Hg2Ca2SiGe (space group P-6m2, hexagonal) was studied in HSE06 hybrid DFT, where its DOS within ~0.2 eV of EF equals 0.171 states/eV per atom, its Voigt–Reuss–Hill shear modulus equals 33.87 GPa, its polycrystalline Young's modulus (Hill) equals 83.18 GPa, its elastic constant C11 equals 134.4 GPa, its elastic constant C12 equals 46.42 GPa and its elastic constant C13 equals 22.77 GPa.
intermetallic Ta3Ni (space group P4/mmm, tetragonal) was studied in GGA-PBEsol, where its DOS within ~0.2 eV of EF equals 1.004 states/eV per atom, its ⟨vF⟩ equals 3.756 10⁵ m/s, its Voigt–Reuss–Hill shear modulus equals 56.68 GPa, its polycrystalline Young's modulus (Hill) equals 156.2 GPa, its elastic constant C11 equals 272.3 GPa and its elastic constant C12 equals 219.5 GPa.
Within r2SCAN meta-GGA, Ag2CuSiTe4 (space group I-42m) (+3% uniaxial strain along [001]) is found to have a DOS within ~0.2 eV of EF of 0.451 states/eV per atom, an E(ε) − E(0) of 2.539 meV/atom and a uniaxial stress (tension positive) of 1.050 GPa.
Zr2NbC (space group P-6m2) was studied in r2SCAN+SOC, where its DOS within ~0.2 eV of EF equals 0.946 states/eV per atom.
Within mBEEF, Pd4S (palladium sulfide) (space group P-421c, tetragonal) (under uniaxial strain of +3.6% in the [100] direction) is found to have a DOS within ~0.2 eV of EF of 0.533 states/eV per atom.
Within DFT-LDA, Zr3HfCN3 (space group Amm2) is found to have a DOS within ~0.2 eV of EF of 0.281 states/eV per atom.
Within HSE06 hybrid DFT, intermetallic IrRhAl2 (space group Cmme, orthorhombic) is found to have a DOS within ~0.2 eV of EF of 0.367 states/eV per atom.
Within r2SCAN+SOC, Nb2BAs (space group P63/mmc, hexagonal) is found to have a DOS within ~0.2 eV of EF of 0.279 states/eV per atom.